barium magnesium oxide Ba3MgO4 (Pm-3m)
functional: MACE-MPA-0 (machine-learned potential)
mean atomic volume: 20 Å³ per atom

barium tantalum tin oxide Ba2TaSnO6 (P4/mmm), under 16 GPa pressure
functional: DFT (r2SCAN)
mean density of states in a window of roughly ±0.2 eV centred on E_F: 0.305 states/eV per atom

niobium zirconium titanium nitride Nb2ZrTiN4 (P3m1)
functional: DFT-PBEsol
mean density of states in a window of roughly ±0.2 eV centred on E_F: 0.363 states/eV per atom
G_H: 161.1 GPa
E_VRH: 411.0 GPa
elastic stiffness c11: 551.5 GPa
elastic stiffness c12: 182.2 GPa
elastic stiffness c13: 169.5 GPa

Pt2Pd2Zn (Immm)
functional: DFT-PBEsol
B_0: 219 GPa

Ni6SiGa (P4/mmm)
functional: DFT (r2SCAN)
formation energy: -0.4 eV/atom

NbPb2CGe2 (I-4m2)
functional: hybrid DFT (HSE06)
remark: without LO-TO splitting
ω_max(Γ): 492 cm⁻¹

HfSn2S3Se3 (R3), constrained to the TiSn2S3Se3 lattice
functional: HSE06+D3(BJ)
theoretical smallest valence-to-conduction band gap at the same k-point: 1.587 eV

cadmium mercury zinc sulfide Cd3Hg2ZnS6 (P3m1)
functional: hybrid DFT (HSE06)
theoretical smallest valence-to-conduction band gap at the same k-point: 1.280 eV

yttrium nickel zinc silicide Y2NiZnSi2 (Pmm2), under 5 GPa pressure
functional: DFT (r2SCAN)
maximum first-shell bond length around zinc: 2.349 angstrom
relative volume change: -4.576 %

BiSbTe3 (P2/m), under 1 GPa pressure
functional: PET-OMAD-S+D3(BJ) (machine-learned potential)
lowest zone-center optical phonon frequency (negative if imaginary): 42.31 cm⁻¹

V-Zn compound VZn5 (P2/m), constrained to the ZrZn5 lattice
functional: DFT-PBEsol
mean density of states in a window of roughly ±0.2 eV centred on E_F: 0.458 states/eV per atom

ordered HgS0.25Te0.75 (P3m1)
functional: DFT (LDA)
formation energy: -0.1 eV/atom